Compound, Case, Functional, Remark, Slope of the defect formation energy versus biaxial strain in the (110) plane (tensile positive) [meV/%], "∂E_form/∂ε for [100] uniaxial loading with free lateral relaxation, tensile strain positive [meV/%]"
bcc niobium, substitutional Ti atom (TiNb), GGA-PBEsol, this method makes the host too soft in shear; a doubtful electronic state; this method missed its lab check, 6, 4